Formula  Method  Si-H separation at the saddle point for the dissociating bond [angstrom]  Transition-state H–I distance for the bond being formed [angstrom]  Magnitude of the TS imaginary frequency with the slab atoms held fixed [cm-1]  q_ads(TS), net Bader charge [e]  ZPE correction to E_a,fwd [eV]
Si2H6* + I* → SiH3SiH2* + HI* on Mo/Si-terminated tetragonal MoSi2(110)  rev-vdW-DF2  2.34  1.70  194  -0.48  -0.10